Simulation summary

1. h-BN, V_N–H_i complex, at the measured lattice, charge +1, spin 1/2, about Cs symmetry, nucleus: B with 3 N at 1.43 to 1.47 Å, 2.43 Å from the atom with the most spin, mean of 2 alike: r²SCAN on HSE06 geometries (remark: this charge is never the stable one; in a test radical the isotropic part was over 25% off the all-electron value) a_iso(¹¹B) 12.7 MHz, ¹¹B anisotropic hyperfine constant b (A∥ = a + 2b) 1.59 MHz